{"formula": "La2MgSnO6", "sg": "R-3", "xc": "r2SCANh", "magnetic moment [μB/atom]": 0.0}
{"formula": "PNH3Cl3", "sg": "P21/m", "xc": "r2SCAN+D4", "magnetic moment [μB/atom]": 0.0}
{"formula": "W3Mo2Te6Cl6", "sg": "Cm", "xc": "r2SCAN+rVV10", "magnetic moment [μB/atom]": 0.0}
{"formula": "CrSbTe", "sg": "P21/c", "xc": "r2SCAN+rVV10", "remark": "the magnetic order is undecided", "magnetic moment [μB/atom]": 1.0}
{"formula": "YCl3", "sg": "C2/m", "xc": "r2SCAN+rVV10", "magnetic moment [μB/atom]": 0.0}
{"formula": "CsRb2I2Br", "sg": "I4/mmm", "xc": "r2SCAN+rVV10", "magnetic moment [μB/atom]": 0.0}
{"formula": "alpha-Bi2O3", "sg": "P21/c", "xc": "DFT-r2SCAN", "magnetic moment [μB/atom]": 0.0}
{"formula": "YFeH3", "sg": "Cmcm", "xc": "DFT-PBEsol", "remark": "the magnetic order is undecided", "magnetic moment [μB/atom]": 0.0}
{"formula": "Li2Sr2MnN4", "sg": "C2/c", "xc": "DFT-r2SCAN", "magnetic moment [μB/atom]": 0.1}
{"formula": "TiMnH4", "sg": "R-3m", "xc": "DFT-r2SCAN", "magnetic moment [μB/atom]": 0.0}
{"formula": "Li3FeO4", "sg": "C2", "xc": "r2SCAN+U", "magnetic moment [μB/atom]": 0.2}
{"formula": "Li2GeP2", "sg": "I-42d", "xc": "DFT-HSE06", "magnetic moment [μB/atom]": 0.0}
{"formula": "K4Sb3AsO12", "sg": "R-3m", "xc": "DFT-r2SCAN", "magnetic moment [μB/atom]": 0.0}
{"formula": "RbKPdSe6", "sg": "P42/m", "xc": "r2SCAN+rVV10", "magnetic moment [μB/atom]": 0.0}
{"formula": "LaNi4P3", "sg": "P4/mmm", "xc": "DFT-r2SCAN", "magnetic moment [μB/atom]": 0.0}
{"formula": "MgZnTe2", "sg": "Pmc21", "xc": "HSEsol", "magnetic moment [μB/atom]": 0.0}
{"formula": "BaSrAsI", "sg": "P63mc", "xc": "DFT-r2SCAN", "magnetic moment [μB/atom]": 0.0}
{"formula": "CoFe(OH)4", "sg": "C2/m", "xc": "r2SCAN+rVV10", "magnetic moment [μB/atom]": 0.0}
{"formula": "rock-salt SiC", "xc": "DFT-PBE", "magnetic moment [μB/atom]": 0.0}
{"formula": "Li2O", "sg": "P2/m", "xc": "r2SCANh", "magnetic moment [μB/atom]": 0.0}
{"formula": "Cs2SbBr6", "sg": "Fm-3m", "xc": "DFT-r2SCAN", "magnetic moment [μB/atom]": 0.0}
{"formula": "NaLi2AlF6", "sg": "Pna21", "xc": "DFT-r2SCAN", "magnetic moment [μB/atom]": 0.0}
{"formula": "V2Ga5", "sg": "P4/mbm", "xc": "DFT-PBE", "magnetic moment [μB/atom]": 0.0}
{"formula": "Li3MnO4", "sg": "Pmn21", "xc": "DFT-PBE", "magnetic moment [μB/atom]": 0.0}